Simulation summary

| crystal | system | method | remark | result |
|---|---|---|---|---|
| methylated amorphous SiO2 with 2.8 Si-CH3/nm² and 1.4 OH/nm² (model of SiOCH) | reaction O-H* + Ru(tmm)(CO)3 → O-Ru(CO)3(tmm·H)* (Ru(tmm)(CO)3 = tricarbonyl(trimethylenemethane)ruthenium) at a full inhibitor layer of (dimethylamino)dimethyl(3,3,3-trifluoropropyl)silane (bound by SiMe2(C2H4CF3)(NMe2) + H* → SiC5H10F3* + C2H7N; 0.7 per nm²), supercell area of 1.45 nm² | r²SCAN+rVV10 | not checked against measurements; an unconfirmed saddle; one patch of a glass that a learned potential made; the slab may have a lower form | E_TS − E(separated reactants) 1.46 eV; E_TS − E_IS, with the adsorbed state as initial state (IS) 2.06 eV; shift of the transition-state energy by the inhibitor, inhibited less uninhibited surface, each at its best site 1.01 eV |
| a-InGaZnO4 | O atom (of a hydroxyl; neighbours Zn at 2.02 Å (which has 5 O), Zn at 2.06 Å (5 O), In at 2.22 Å (6 O); H at 0.973 Å; 0.97 Å from the defect) at interstitial H (charge -1; as a hydroxyl; nearest metals Zn at 2.4 Å, Zn at 2.5 Å, Ga at 2.5 Å, Ga at 2.5 Å and In at 2.8 Å) | r2SCAN meta-GGA | such values missed their lab check; a learned potential made the glass; metals trap two of the electrons, and in HSE06 such forms are almost never as stable as charge +1 | ¹⁷O quadrupolar coupling constant C_Q -5.44 MHz; EFG tensor asymmetry 0.44 |